Simulation summary

Q: What does r²SCAN+U give for monoclinic LiNiBO₃ in #15?
A: The net magnetic moment is 0.0 μB per atom.